First-principles data

SiO2(101) (α-cristobalite, 4.9 single silanols/nm²), reaction O-H* + SiHMe(OEt)2 → O-SiHMe(OEt)* + EtOH (first ligand exchange), in-plane supercell area of 1.63 nm² by transition-state theory on HSE06-D3(BJ)//r2SCAN+rVV10 (remark: r2SCAN+rVV10 missed its lab check on barriers) => log10(k/s⁻¹) from the adsorbed state at 100 °C -2.4, log10(k/s⁻¹) from the adsorbed state at 200 °C 0.8, log10(k/s⁻¹) from the adsorbed state at 300 °C 2.9, log10(k/s⁻¹) from the adsorbed state at 400 °C 4.4